compound  space group  theory  remark  result
monoclinic FeLi2Lu2O5  P21/m  r²SCAN+U  -  density 7.39 g/cc; E_hull (compound itself excluded from the hull) 60 meV per atom
CoGeO4  Cmmm  r²SCAN  -  computed band gap 0.00 eV
Ba2CoTeO6  I4/mmm  r²SCAN  -  E_f -2.10 eV/atom
orthorhombic AgAuK2O4  Amm2  r²SCAN  -  magnetic moment per atom 0.00 μ_B/atom
rhombohedral C5Ti4W  R-3m  r²SCAN  -  E_f -0.80 eV/atom
orthorhombic Cl10Cu3K2Tl4  Pmm2  r²SCAN+rVV10  the magnetic order is undecided  magnetic moment per atom 0.05 μ_B/atom
tetragonal AcLiO4Ti  I-4  HSE06  -  E_f -3.11 eV/atom
orthorhombic AgHgSbSe3  Cmc21  r²SCAN+rVV10  -  magnetic moment per atom 0.00 μ_B/atom
V2(SO4)3  R-3  r²SCAN  -  average volume per atom 12.9 Å³ per atom
SrTiF6  R-3m  GGA-PBEsol  -  average volume per atom 12.8 Å³ per atom
tetragonal B4Ru2Tc2Th  P-4  r²SCAN  -  magnetic moment per atom 0.00 μ_B/atom
RbZnAl2P3  P42/mmc  HSE06  -  computed band gap 1.14 eV
Lu2(SO4)3  C2  r²SCAN+rVV10  -  E_f -2.24 eV/atom
hexagonal As3CLa5  P63/mcm  r²SCAN  -  E_f -1.23 eV/atom
CsInBr3  Fm-3m  r²SCAN+rVV10  -  density 4.38 g/cc; E_hull (compound itself excluded from the hull) 22 meV per atom; cohesive energy (E_coh) 2.99 eV/atom
monoclinic Ge2K2O7Sn  C2/c  G0W0 with the Bethe-Salpeter equation (from r²SCAN)  -  computed optical gap E_opt from G_0W_0 plus the Bethe-Salpeter equation 4.96 eV; lowest G₀W₀-BSE excitation energy at Q = 0 4.96 eV; computed exciton binding energy included in the optical gap 0.58 eV